Simulation summary

tetragonal Al4Ru5Mn(110) surface (P4/mmm), 4.2 Å thick film by LDA → density of states within about 0.2 eV of the Fermi level 1.368 states/eV per atom, spin polarisation near the Fermi level -0.35 %, largest spin moment on one atom 2.621 μB
trigonal In3Ni2(11-20) surface (P-3m1), 8.7 Å thick film by r2SCAN → density of states within about 0.2 eV of the Fermi level 0.454 states/eV per atom
orthorhombic AlRu2La2(100) surface (Immm), 8.0 Å thick film by PBEsol → density of states within about 0.2 eV of the Fermi level 0.619 states/eV per atom
monoclinic Pd8SbP2(100) surface (C2/m), 7.1 Å thick film by PBEsol (remark: doubtful: this method may have relaxed the cell to another structure than the given one) → density of states within about 0.2 eV of the Fermi level 0.511 states/eV per atom
InGa3 (I4/mmm), (100) surface, 8.1 Å film by HISS (remark: doubtful) → density of states within about 0.2 eV of the Fermi level 0.276 states/eV per atom
Fe4LuGe2, thin film exposing the (100) face, ~10 Å thick, outermost Ge replaced by Sn by r2SCAN → density of states within about 0.2 eV of the Fermi level 0.804 states/eV per atom, spin polarisation near the Fermi level -18.00 %, largest spin moment on one atom 2.742 μB
tetragonal AgZrHf(100) surface (I4mm), 4.8 Å thick film by PBEsol → density of states within about 0.2 eV of the Fermi level 1.300 states/eV per atom
tetragonal Al4NiLa2Ge2(101) surface (I4/mmm), 4.1 Å thick film by PBEsol → density of states within about 0.2 eV of the Fermi level 0.918 states/eV per atom
tetragonal CuSr2(110) surface (I4/mmm), 8.0 Å thick film by PBEsol → density of states within about 0.2 eV of the Fermi level 1.053 states/eV per atom
Ta2WB2 (P4/mbm), (100) surface, 9.1 Å film by r2SCAN+SOC → density of states within about 0.2 eV of the Fermi level 0.414 states/eV per atom
monoclinic Sc3Te2Se2(110) surface (C2/m), 11.1 Å thick film by r2SCAN+SOC → density of states within about 0.2 eV of the Fermi level 0.304 states/eV per atom
monoclinic Ni3CaSb2(100) surface (C2/m), 21.3 Å thick film by HSE06 → density of states within about 0.2 eV of the Fermi level 0.456 states/eV per atom
orthorhombic Ga2CuBa(001) surface (Cmcm), 10.6 Å thick film by EV93 → density of states within about 0.2 eV of the Fermi level 0.448 states/eV per atom
Pt2Ni5 (C2/m), (100) surface, 11.9 Å film by PBEsol → density of states within about 0.2 eV of the Fermi level 1.509 states/eV per atom, spin polarisation near the Fermi level -72.88 %, largest spin moment on one atom 0.831 μB
NbMn2S6 (C2/m), sheet, 2 layers by LDA → density of states within about 0.2 eV of the Fermi level 0.473 states/eV per atom, spin polarisation near the Fermi level -63.04 %, largest spin moment on one atom 2.445 μB
YScAs (P4/nmm), (100) surface, 12.2 Å film by PBEsol → density of states within about 0.2 eV of the Fermi level 1.019 states/eV per atom